Simulation summary

Nb4WSi5 (R-3m) (on the lattice of Hf4WSi5) was studied in PBEsol, where its density of states within about 0.2 eV of the Fermi level equals 0.695 states/eV per atom.

EuIn2SiGe (I4mm) was studied in PBEsol (remark: doubtful), where its density of states within about 0.2 eV of the Fermi level equals 0.598 states/eV per atom and its spin polarisation near the Fermi level equals 28.53 %.